Computed values

PBE run on tetragonal LaNi2P2 (space group I4/mmm, #139), neutral P monovacancy (V_P), calculated in a cell of 25 atoms finished: average outward relaxation of the first-neighbor shell around the defect = 0.276 angstrom, max. displacement of host atoms = 0.346 angstrom
PBE+D3(BJ) run on hexagonal ordered AlSe0.5S0.5 (space group P-6m2, #187), neutral Se monovacancy (V_Se), calculated in a cell of 32 atoms finished: average outward relaxation of the first-neighbor shell around the defect = -0.254 angstrom, max. displacement of host atoms = 0.267 angstrom